LC-ωPBE gives a Ge dangling bond (backed by two Ge and one Si) near the interface of SiO2 on relaxed Si0.25Ge0.75(001) (0.5 Å into the Si0.25Ge0.75 from interface 2, total charge 0, reaction: Ge• + HCl → Ge-Cl + H) (remark: one path at one site in one model; the released atom ends up bonded, not free; an end point may not be fully relaxed; more than one step, with one saddle converged; not checked against measurements) a reverse energy barrier of 1.61 eV.
r2SCAN+rVV10 predicts that the etch step (*Ge)GeCl3 → *GeCl + GeCl2(g) (GeCl2 leaving; once the site has reacted with 2 HCl) on H-Ge(111) surface with each top Ge atom singly terminated (1.25 nm² surface cell) (remark: may include the relief of strain in an etched pit) has a zero point correction to the reaction energy (separated products) of -0.04 eV.
ωB97M-V//r2SCAN+rVV10 predicts that the reaction O-V(NMe2)3* + H2O → O-V(NMe2)2(OH)* + HNMe2 (co-reactant's ligand exchange; following O-H* + V(NMe2)4 → O-V(NMe2)3* + HNMe2; the grafted V is bonded to one O of the surface) on SiO2(101) surface (α-cristobalite) bearing 4.9 OH/nm² as single silanols (1.63 nm² surface cell) (remark: r2SCAN+rVV10 missed its lab check on barriers; the reference surface isn't in its lowest form; the reference surface relaxed to a lower form) has a barrier height referenced to the adsorbed state of 0.34 eV, an E_TS relative to separated reactants of -0.18 eV, a ΔE‡_rev (adsorbed products) of 0.63 eV and an energetic span of the reaction path, desorption included (largest rise from any state to a later one) of 0.64 eV.
r²SCAN gives an O atom (neighbours Zn at 1.87 Å (which has 4 O), Zn at 1.91 Å (4 O), Zn at 2.01 Å (4 O), Zn at 2.02 Å (4 O)) in non-crystalline Ga-Zn oxide of metal composition Ga:Zn = 1:5 (quenched structure 6, no defects) (remark: not checked against measurements; a learned potential made the glass) an O 1s binding energy shift in the initial-state approximation, relative to the O mean in the pristine film of 0.04 eV.
HSE06 predicts that Bi substituting for Ti in Pb2ZrTiO6 [R3m, no. 160] (remark: spin-orbit coupling matters here, and is left out; the host's gap is unsure; this method missed its lab check) has a (-/+) charge transition level above the VBM of 1.77 eV and a (-/+) charge transition level below the CBM of 2.15 eV.
LC-ωPBE-D3(BJ)/SMD//B3LYP-D4 with no outer waters gives the aqueous conversion of [BiBr(H2O)7]²⁺ (dodecahedral, singlet) to [BiBr(H2O)6]²⁺ (pentagonal bipyramidal, singlet) (reaction balanced with liquid water) (remark: not checked against measurements) a ΔG⦵ at 25 °C of 4.2 kJ mol⁻¹.
ωB97M-V//ωB97X-D3(BJ) predicts that the gas-phase formation of SiH2(CH3)2 and GeH3CH3 from SiH(CH3)3 and GeH4 via ligand exchange has an Eckart tunneling correction factor for the highest transition state at 100 °C of 1.2, an Eckart tunneling correction factor for the highest transition state at 200 °C of 1.1, an Eckart tunneling correction factor for the highest transition state at 300 °C of 1.1 and an Eckart tunneling correction factor for the highest transition state at 400 °C of 1.1.
HSE06 predicts that Ge on Al's site next to a vacancy of Al in wurtzite AlN [P63mc] (charge 0, spin 1, about C1 symmetry, nucleus: Al with 4 N at 1.87 to 1.89 Å, 1.87 Å from the atom with the most spin, the lower in isotropic coupling's size of 2 such) has an aluminum-27 nuclear quadrupole coupling eQV_zz/h of -2.98 MHz, a η_Q of 0.82, an atomic spin population (Voronoi partitioning) of 0.001 electrons, a l = 0 projected spin population in the atom's PAW sphere of -0.003 electrons, a p-orbital spin population in the atom's PAW sphere of -0.005 electrons and a d-orbital spin population in the atom's PAW sphere of 0.005 electrons.
PBEsol predicts that Co [P63/mmc, no. 194] (tensile loading in the [2-1-10] direction, uniaxial stress state) (remark: this method missed its lab check; the functionals may not fail in the same way) has an ideal tensile strength (ITS, first local maximum in true stress) of 13.3 GPa and a normalised ideal strength σ_id/E of 0.042.
ωB97M-V/SMD//B3LYP-D4 with no outer waters gives the reaction [MoO2(C2O4)(OH)(H2O)]⁻ + C2H2O4 ⇌ [MoO2(C2H2O4)(C2O4)(OH)]⁻ + H2O in aqueous solution (ligand, in any protonation state: oxalate) (remark: not checked against measurements, and ωB97M-V/SMD's mean absolute error on binding constants is 9.3 log units) a decimal logarithm of the equilibrium constant K at 25 °C of -2.0 and a standard-state reaction Gibbs free energy (25 °C) of 11.7 kJ mol⁻¹.
HSE06 predicts that diffusion of interstitial Fe in anatase (TiO2) (path: the lowest for long-range travel, charge +3) (remark: the supercell may bias an open shell's anisotropy; not checked against measurements) has a lowest eigenvalue of the saddle-point elastic dipole tensor relative to the orientation-averaged ground state (positive for lattice expansion) of -7.3 eV, a middle eigenvalue of ΔP = P_saddle − ⟨P_ground state⟩, with ⟨ ⟩ the average over orientations (positive for lattice expansion) of 1.6 eV and a largest principal value of the saddle-point elastic dipole tensor relative to the orientationally averaged ground-state dipole tensor (positive for lattice expansion) of 4.6 eV.
harmonic transition-state theory on optB88-vdW//rev-vdW-DF2 gives HCHO* dissociation into CH2* + O* on the Rh(111) surface at an acac coverage of 1.9 nm⁻² (1.57 nm² cell, acac: acetylacetonate) (remark: the same calculation in rev-vdW-DF2 missed its lab check on clean surfaces' barriers; any barrier to entering the layer is left out) a log10(reaction probability per collision from the gas) at 300 °C, site blocking by the layer ignored of -3.7.
HSE06 gives Au on Si's site with added H near the interface of SiO2 on Si0.75Ge0.25(001) strained to Si (3.6 Å into the Si0.75Ge0.25 from interface 1) (remark: one site in one model; one charge is only metastable; not checked against measurements) a +1/0 CTL relative to the Si0.75Ge0.25 VBM of -0.16 eV.
r2SCAN+rVV10 on rescaled r2SCAN geometries predicts that O trapped at a vacancy of V in VC [Fm-3m] (remark: not checked against measurements; run without spin, though r2SCAN would give the crystal moments; the lone vacancy reconstructs, with host C displaced off the lattice sites) has a log₁₀ c_v for 50% O trapping at 100 °C (c_v in vacancies per host atom) of -51.1, a log₁₀ c_v for 50% O trapping at 400 °C (c_v in vacancies per host atom) of -28.0 and a log₁₀ c_v for 50% O trapping at 800 °C (c_v in vacancies per host atom) of -17.3.
B2GP-PLYP-D3(BJ)//ωB97X-D3(BJ) predicts that the gas-phase dissociative ionization e⁻ + IrCp(CO)(thf) → Ir(CO)(thf)⁺ + Cp + 2 e⁻ (thf: tetrahydrofuran) (remark: not checked against measurements) has a thermochemical threshold E_th(0 K) of 10.46 eV.
r2SCAN on PBEsol geometries gives randomly placed Al atoms on Y sites in YAl [Cmcm] (6.2 per 100 lattice sites, or 12% of the Y sites) (remark: even the perfect host changes shape in PBEsol, so it may not keep this structure; the lattice partly rebuilt itself on relaxing; a cell changed shape, which a film might not allow) an approximate percentage of the projected density of states at E_F on Y atoms of 90 % and an approximate percentage of the projected density of states at E_F on Al atoms of 10 %.